Computed values

anticotunnite Mg2Si, Sn dopant on a Si site (Sn_Si), 1 in 16 by r2SCAN+SOC (remark: doubtful: it includes the strain energy of another functional's geometry) => substitution energy -0.04 eV
orthorhombic LaTiO3 in Pnma, Bi substituting for Ti, 1 in 8 by hybrid DFT (HSE06) (remark: doubtful: it includes the strain energy of another functional's geometry) => substitution energy 6.98 eV
LuWO4Cl in P-1, I dopant on a Cl site (I_Cl), 1 in 4 by TM (remark: doubtful: it includes the strain energy of another functional's geometry) => substitution energy 1.06 eV
LaCo2 in P6/mmm, Ce dopant on a La site (Ce_La), 1 in 8 by DFT-PBEsol (remark: doubtful) => substitution energy 0.05 eV
KLa2TaO6 in R3, Cs dopant on a K site (Cs_K), 1 in 4 by hybrid DFT (HSE06) => substitution energy 0.76 eV
Pd3Sn2S2 in I213, Sb dopant on a Sn site (Sb_Sn), 1 in 8 by hybrid DFT (HSE06) (remark: doubtful: the cells may differ in a second way, such as a distortion that only some of them made, so their differences needn't come from the stated change) => substitution energy 0.19 eV
VMoRu in P4/nmm, Fe dopant on a vanadium site (Fe_V), 1 in 8 by DFT-PBEsol => substitution energy 1.07 eV
CrPd3Au2 in P2/m, Pt dopant on a Pd site (Pt_Pd) (next to 6 Au, 2 Cr and 4 Pd), 1 in 12 by DFT-PBEsol => substitution energy 0.08 eV
Zr3RuRh2 in P-3m1, Hf substituting for Zr (next to 5 Rh and 3 Ru), 1 in 18 by hybrid DFT (HSE06) => substitution energy -0.18 eV
Ta3W2 in I4/mmm, Re dopant on a W site (Re_W), 1 in 10 by DFT (LDA) (remark: doubtful: it includes the strain energy of another functional's geometry) => substitution energy -0.84 eV
Ti3Al2 in R-3m, vanadium dopant on a Ti site (next to 6 Al and 8 Ti), 1 in 21 by SevenNet-l3i5 (machine-learned potential) => substitution energy 0.51 eV
SnAl4O7 in Pmn21, S dopant on an O site (S_O) (site 4 of 4), 1 in 28 by AM05 (remark: doubtful: it includes the strain energy of another functional's geometry) => substitution energy 3.87 eV